When HfZrTiPtS8 (space group P2/m) is calculated with r²SCAN+rVV10, the 50th-percentile optical transition energy is 3.386 eV.
We ran HSE12s on GaCu2Ag (space group P4/mmm) (constrained to the AuCu2Ag lattice) and found that its Debye temperature from elastic constants is 213.7 K.
We ran HSE06+D3(BJ) on HfZr2STe5 (space group Cm) (+1% biaxial strain parallel to (001), zero out-of-plane strain) and found that its DOS near E_F (about ±0.2 eV) is 0.084 states/eV per atom.
When B19 VPt (space group Pmma) is calculated with WC, the DOS near E_F (about ±0.2 eV) is 0.991 states/eV per atom and the Fermi-surface average of v_F is 3.123 10⁵ m/s.
When Mn2Pd4InAs (space group R-3m) (constrained to the Mn2Pd4InSb lattice) is calculated with HSE06, the computed energy band gap is 0.00 eV.
When Tl2VI5Br (space group I4mm) (constrained to the Cs2VI5Br lattice) is calculated with r2SCAN, the net magnetic moment μ is 0.11 μB/atom.
When RhCo6Pt (space group P-6m2) is calculated with LDA, the average volume per atom is 11.1 Å³ per atom.
We ran HSE12s on HfRh5 (space group Cmmm) (+0.5% (001) biaxial strain) and found that its computed energy band gap is 0.00 eV.
When NaMnO2 (space group P2/c) (-1.5% uniaxial strain along [001]) is calculated with PBEsol, the a-axis lattice constant is 2.831 Å, the cell parameter along the b axis is 6.309 Å, the c-axis length is 5.456 Å, the density is 4.329 g/cm3, the average distance from each atom to its closest neighbor is 2.015 Å and the shortest center-to-vertex distance in the Mn coordination polyhedron is 1.904 Å. When unstrained NaMnO2 (β, Pmmn) is measured, the density is 4.2 g/cm³.
We ran rVV10 on C3H5NTe2 (space group P-1) (remark: doubtful) and found that its electron effective mass is 1.12 m₀.
We ran PBEsol on ordered RbMg0.5Hg0.5F3 (space group Fm-3m) and found that its a-axis lattice constant is 8.571 Å, its density is 5.379 g/cm3 and its average distance from each atom to its closest neighbor is 2.232 Å.
We ran PBEsol on ZrTaSi (space group P-62m) (remark: without LO-TO splitting) and found that its highest phonon wavenumber at q = 0 (without LO–TO splitting) is 449 cm⁻¹.